formula & space group & system & method & remark & result \\
\hline
CuFeBi & P4/nmm & - & PBEsol & - & density of states within about 0.2 eV of the Fermi level 0.405 states/eV per atom; spin polarisation near the Fermi level -8.71 %; shear modulus (Hill average) 39.44 GPa; Young's modulus (Hill average) 103.2 GPa; elastic constant C11 142.4 GPa; elastic constant C12 83.58 GPa \\
MnFe2Pd2Ni7 & Pmm2 & -3% biaxial strain in the (001) plane & vdW-DF & - & density of states within about 0.4 eV of the Fermi level 0.818 states/eV per atom; spin polarisation near the Fermi level -40.43 %; largest spin moment on one atom 3.368 μB \\
ScZr5 & Cm & at 0.5 GPa & HSE06 & - & computed band gap 0.00 eV \\
Rb2K2HgP2 & R-3m & - & r2SCAN & - & formation energy -0.47 eV per atom \\
Mo5Cu & C2/m & - & PBEsol & - & lowest optical phonon at the zone centre (negative if imaginary) -69.47 cm⁻¹ \\
TaRuCo & P63/mmc & - & RPA@r2SCAN & - & formation energy -0.24 eV per atom \\
Na2MoF6 & P-31m & -0.75% biaxial strain in the (10-10) plane & r2SCAN & - & lattice constant c 4.645 Å; density 3.579 g/cm³; mean distance to the nearest neighbour 2.030 Å; shortest distance from Na to its first shell of neighbours 2.250 Å; longest distance from Na to its first shell of neighbours 2.273 Å; strain normal to the (10-10) plane 0.791 % \\
CH6F6N3As & R-3m & - & LDA & - & computed smallest direct gap 3.251 eV \\
ordered Ba0.5Ca0.5AgAs & P-3m1 & -0.75% uniaxial strain along [11-20] & HSE06 & - & volume 24.9 Å³ per atom \\
AgCu2I4 & P-42m & - & HSE06 & doubtful: it includes the strain energy of another functional's geometry & formation energy -0.36 eV per atom \\
C4Cl3CoO4Si & R3 & - & vdW-DF-C09 & - & computed smallest direct gap 3.719 eV \\
Sr2Pd4As3 & I-4m2 & at 6 GPa & r2SCAN+rVV10 & - & density of states within about 0.2 eV of the Fermi level 0.410 states/eV per atom \\